chalcopyrite CuBSe2 by r2SCAN (remark: without LO-TO splitting) => highest Γ-point phonon frequency 579 cm^-1
Ag4CdGe2S7 in Cc, n-type conduction by r2SCAN+SOC => Seebeck coefficient α for a doping density of 1e+18/cm³ at 900 K -424 uV/K, Seebeck coefficient α for a doping density of 1e+19/cm³ at 900 K -234 uV/K, Seebeck coefficient α for a doping density of 1e+20/cm³ at 900 K -85 uV/K
SrCa3O4 in Pm-3m by r2SCAN => ε(0) 18.2
Ba2TaWO6 in Fm-3m by r2SCAN+U => mean on-site force constant Φii of Ba 105 N/m, mean on-site force constant Φii of Ta 490 N/m, mean on-site force constant Φii of W 393 N/m, mean on-site force constant Φii of O 189 N/m
Cu2ZnSiTe2S2 in Fmm2 by r2SCAN => maximum thickness-shear electromechanical coupling coefficient k² 0.2 %, maximum e31,f 0.07 C/m2, max. energy harvesting FoM 0.05 GPa
CsBaPS4 in Pnma, at 300 K by r2SCAN+rVV10 => grain-interior phonon thermal conductivity parallel to a at 100 nm grain size 0.41 W/mK, lattice thermal conductivity along the b axis within a single 100 nm grain 0.62 W/mK, c-axis κph within one 100 nm crystallite 0.46 W/mK
Ba2Ca2BiSbO in I4mm, holes by r2SCAN+SOC (remark: The undoped crystal's own electrons and holes change the coefficient by 10 μV/K or more up to 10¹⁹ per cm³ at 600 K and up to 10¹⁹ at 900 K, and the second set's often at heavier doping and lower temperature too. Those values hang on the gap, and on giving electrons and holes the same relaxation time. r2SCAN usually makes a gap too narrow. HSE06 gives these bands a gap of 0.39 eV) => maximum PF/τ at 300 K 4.1 ×10¹⁰ W/(m K² s), maximum PF/τ at 600 K 8.9 ×10¹⁰ W/(m K² s), maximum PF/τ at 900 K 12 ×10¹⁰ W/(m K² s)
BaSbO2Cl in Cmcm, n-type conduction by HSE06+SOC => maximum PF/τ at 300 K 9.6 ×10¹⁰ W/(m K² s), maximum PF/τ at 600 K 20 ×10¹⁰ W/(m K² s), maximum PF/τ at 900 K 28 ×10¹⁰ W/(m K² s)